Computed values

sphalerite-type Al0.75Sc0.25N with Lu occupying 8.33% of the cation sublattice, stress-free, one quasi-random Al32Sc12Lu4N48 cell | PBEsol (remark: not checked against measurements) | unit-cell parameter a: 4.551 Å
wurtzite Al0.75Sc0.25N with 8.33% B on the cation sublattice, stress-free, one quasi-random Al32Sc12B4N48 cell | r2SCAN+rVV10 (remark: not checked against measurements) | unit-cell parameter a: 3.206 Å | unit-cell parameter c: 4.957 Å
polar orthorhombic (Pca21) ZrO2 with Ni on 3.12% of the cation sites and compensating vacancies on 1.56% of the O sites, stress-free, one quasi-random Zr31NiO63 cell | PBEsol (remark: not checked against measurements) | unit-cell parameter a: 5.253 Å | unit-cell parameter b: 5.047 Å | unit-cell parameter c: 5.081 Å
wz-GaN with Zr and compensating vacancies on 6.25% and 2.08% of the cation lattice sites, respectively, stress-free, one quasi-random Ga44Zr3N48 cell | PBEsol (remark: not checked against measurements) | unit-cell parameter a: 3.212 Å | unit-cell parameter c: 5.202 Å